Crystal	Space group	Functional	Birefringence	Refractive index	expt.
Bi1 O6 V1 Zn2	P1̄	r2SCAN, of the electrons alone, at long wavelengths	0.070	2.145	-
SiSe2	P21/c	r2SCAN, of the electrons alone, at long wavelengths	0.189	2.235	-
trigonal Mg₃As₂	-	r2SCANh, of the electrons alone, at long wavelengths	0.142	2.917	-
Nb6 O16 Sr1	Cm	r2SCANh, of the electrons alone, at long wavelengths	0.101	2.203	-
orthorhombic NaTaO3	Pnma	PBE0, of the electrons alone, at long wavelengths	0.011	2.085	-
Hg1 Mg1 P4 Si2	I4̄	r2SCAN, of the electrons alone, at long wavelengths	0.076	3.121	-
O4 Sn1 Zr1	P2/c	PBE0, of the electrons alone, at long wavelengths	0.064	2.028	-
Cs1 Er1 S4 Si1	P2₁2₁2₁	HSEsol, of the electrons alone, at long wavelengths	0.195	2.062	-
zircon-type YVO₄	-	PBE0, of the electrons alone, at long wavelengths	0.177	1.932	size of the birefringence 0.2225 (single crystal, at 633 nm, 298 K), refractive index 2.1 (tetragonal, single crystal, average index)
CsK2Ho(PO4)2	P-3m1	r2SCAN, of the electrons alone, at long wavelengths	0.018	1.640	-
Ag1 Ga1 Hg2 S4	I4̄2m	HSE06, of the electrons alone, at long wavelengths	0.025	2.590	-
Na3HfNbSi3O12	Cc	HSE06, of the electrons alone, at long wavelengths	0.019	1.709	-
O7 Rb2 W2	P2₁/c	r2SCANh, of the electrons alone, at long wavelengths	0.215	1.892	-
Ca1 Cd1 O2	P4/mmm	r2SCAN0, of the electrons alone, at long wavelengths	0.005	1.996	-
RbK2Ho(PO4)2	P-3m1	r2SCAN, of the electrons alone, at long wavelengths	0.019	1.621	-
NaGaVO4	P2/c	HSE06, on the structure from r2SCAN+U, of the electrons alone, at long wavelengths	0.532	1.919	-
Ge1 O5 Sn1 Sr1	C2/c	r2SCANh, of the electrons alone, at long wavelengths	0.050	1.821	-
Ba2Sc2O5	Pbam	PBE0, of the electrons alone, at long wavelengths	0.019	1.959	-
pyrochlore Dy₂Ti₂O₇	-	r2SCAN0, of the electrons alone, at long wavelengths	0.000	2.161	-
Bi1 O2	C2/c	r2SCANh, of the electrons alone, at long wavelengths	0.152	2.391	-
CdF2	P42/mnm	r2SCAN0, of the electrons alone, at long wavelengths	0.036	1.492	CdF2 (Fm-3m): refractive index 1.55 (at 589 nm)
TlVO3	Pbcm	HSE06, of the electrons alone, at long wavelengths	0.032	1.945	-
Gd1 K1 O8 W2	C2/c	HSE06, on the structure from r2SCAN+U, of the electrons alone, at long wavelengths	0.062	1.970	refractive index 2.02 (at 800 nm)
LuP3O9	Cc	r2SCAN, of the electrons alone, at long wavelengths	0.022	1.572	-